Sr:Hf₀.₅Zr₀.₅O₂, tetragonal P42/nmc, 3.12% cation-site substitution with 1.56% compensating and 3.12% additional uncompensated O-site vacancies (stress-free, Zr₁₆Hf₁₅SrO₆₁ SQS supercell, one configuration) was studied in HSE06 (remark: not checked against measurements; the tetragonal cell is distorted, and is tetragonal only on average), where its ε∞ (mean) equals 4.88.